{"compound": "CrPd9Au2", "space_group": "P4/mmm", "method": "DFT-PBEsol", "remark": "not the ground state", "density of states within about 0.4 eV of the Fermi level [states/eV per atom]": 1.229, "spin polarisation near the Fermi level [%]": 20.44, "largest spin moment on one atom [μB]": 2.642}
{"compound": "CrB2", "space_group": "P63/mmc", "system": "neutral B interstitial, 48-atom cell", "method": "DFT-PBEsol", "density of states within about 0.4 eV of the Fermi level [states/eV per atom]": 0.338}
{"compound": "TiNb2Ga4", "space_group": "I4/mmm", "system": "tungsten replacing titanium, sublattice concentration 1/4", "method": "DFT-r2SCAN", "density of states within about 0.4 eV of the Fermi level [states/eV per atom]": 0.443}
{"compound": "NbRhAs2", "space_group": "Pnma", "system": "Ni substituting for Rh, 1 in 8", "method": "DFT-r2SCAN", "density of states within about 0.4 eV of the Fermi level [states/eV per atom]": 0.431}
{"compound": "Ti3Ir2Si3", "space_group": "Cmcm", "system": "neutral missing silicon atom (next to 2 Ir and 7 Ti), cell size N_atoms = 48", "method": "DFT-r2SCAN", "density of states within about 0.4 eV of the Fermi level [states/eV per atom]": 0.607}
{"compound": "Ca2RhPdSn4", "space_group": "Amm2", "system": "neutral calcium on the rhodium site, cell size N_atoms = 32", "method": "MS-PBEl", "density of states within about 0.4 eV of the Fermi level [states/eV per atom]": 0.399}
{"compound": "ScMnSi", "space_group": "Pnma", "method": "HISS", "density of states within about 0.4 eV of the Fermi level [states/eV per atom]": 0.377, "spin polarisation near the Fermi level [%]": -55.13, "largest spin moment on one atom [μB]": 4.111}
{"compound": "tetragonal spinel NiRh2O4", "method": "DFT (LDA)", "density of states within about 0.4 eV of the Fermi level [states/eV per atom]": 0.701, "spin polarisation near the Fermi level [%]": -52.04, "largest spin moment on one atom [μB]": 1.229}
{"compound": "HfZrCTe", "space_group": "P6_3mc", "system": "neutral carbon self-interstitial, cell size N_atoms = 32", "method": "DFT-PBEsol", "density of states within about 0.4 eV of the Fermi level [states/eV per atom]": 0.286}
{"compound": "Nb3Mn7FeIn", "space_group": "P3m1", "system": "scandium replacing niobium (next to 3 In, 12 Mn and 1 Nb), sublattice concentration 1/9", "method": "DFT-PBEsol", "density of states within about 0.4 eV of the Fermi level [states/eV per atom]": 1.216}
{"compound": "Hf2RuGe2", "space_group": "P4/mbm", "system": "neutral Hf-on-Ru antisite, 30-atom cell", "method": "mBEEF", "density of states within about 0.4 eV of the Fermi level [states/eV per atom]": 0.462}
{"compound": "Sn3Ge6Si", "space_group": "Cm", "system": "carbon replacing germanium (site 2 of 6), sublattice concentration 1/18", "method": "DFT-r2SCAN", "density of states within about 0.4 eV of the Fermi level [states/eV per atom]": 0.058}
{"compound": "La2PdSi3", "space_group": "Fmmm", "system": "neutral missing lanthanum atom (next to 4 Pd and 8 Si), cell size N_atoms = 24", "method": "DFT-HSE06", "density of states within about 0.4 eV of the Fermi level [states/eV per atom]": 0.292}
{"compound": "Ta2Nb2Ru", "space_group": "I4/mmm", "system": "Hf substituting for Ta, 1 in 10", "method": "rev-vdW-DF2", "density of states within about 0.4 eV of the Fermi level [states/eV per atom]": 0.682}
{"compound": "WPd3", "space_group": "Fmmm", "method": "DFT-r2SCAN", "density of states within about 0.4 eV of the Fermi level [states/eV per atom]": 0.612}
{"compound": "TaW2Mo2", "space_group": "R-3m", "method": "r²SCAN+D3(BJ)-ATM", "density of states within about 0.4 eV of the Fermi level [states/eV per atom]": 0.429}